Within ωB97X-D3(BJ), gaseous Zn(SiH3)2⁺ (doublet, cation of: bis(silyl)zinc) is found to have a center-to-ligand Zn-Si separation of 2.498 Å and a Si–Zn–Si angle of 180 °.
Within ωB97X-D3(BJ), the homogeneous gas-phase silylation step Zn(C2H5)2 + SiH2Cl2 → Zn(SiHCl2)(C2H5) + C2H6 is found to have a length of the new zinc–silicon bond in the first reaction product of 2.36 Å, a MBO of the newly formed Zn–Si bond in product 1 of 0.86, a Hirshfeld charge of Zn in the first product of 0.43 e, a H–C internuclear separation for the new bond in the second-listed product of 1.10 Å and a second-product Mayer bond order for the newly created H–C bond of 0.98.